{"formula": "HfZrO4", "sg": "Pc", "case": "tungsten–strontium defect pair (W_Hf–Sr_Hf), polar orthorhombic phase, Hf and Zr in alternate (001) planes, charge +1, spin 1/2, about C1 symmetry, nucleus: Sr with 8 O at 2.31 to 3.04 Å, part of the defect, 2.32 Å from the atom with the most spin", "xc": "DD-PBE0 on HSE06 geometries", "remark": "this charge is never the stable one", "⁸⁷Sr QCC (eQV_zz/h) [MHz]": 30.2, "spin-up minus spin-down electron count in the atom's Voronoi cell [electrons]": 0.021}
{"formula": "hexagonal La2O3", "sg": "P-3m1", "case": "strontium–nitrogen defect pair (Sr_La–N_O), charge +3, spin 1/2, on the O site with 4 La at a mean 2.39 Å, about C1 symmetry, nucleus: Sr with 7 O at 2.42 to 2.86 Å and 1 N at 2.66 Å, part of the defect, 2.66 Å from the atom with the most spin", "xc": "PBEsol on HSE06 geometries", "remark": "the sign means little, as η is near 1", "⁸⁷Sr QCC (eQV_zz/h) [MHz]": 26.2}